## wurtzite AlN, zinc atom occupying an aluminum lattice site (Zn(Al)), charge -1
HSE06 results
radial distance R of the 3 nearest N atoms from Zn: 2.01 Å
Zn–N bond-stretching force constant (3 nearest N neighbours): 5.8 eV/Å²
interatomic distance r(Zn–N) to the 4th closest N atom: 2.03 Å
spring constant along the line from zinc to the 4th closest nitrogen atom: 4.8 eV/Å²

## wurtzite GaN in No. 186, zinc in an interstitial position (Zn(i)), charge +2
r²SCAN results
distance from Zn to each of its 4th through 6th closest N neighbors: 2.55 Å
Zn–N stretching force constant for the 4th to 6th nearest N atoms: -0.4 eV/Å²